Calculated properties

Crystal  Space group  System  Theory  Result
TiAl2  I41/amd  Pb substituting for Al (next to 6 Al and 6 Ti), 1 in 16  DFT (PBE)  substitution energy 1.66 eV
NiFe  Pmmn, no. 59  -  DFT-LDA  calculated band gap 0.00 eV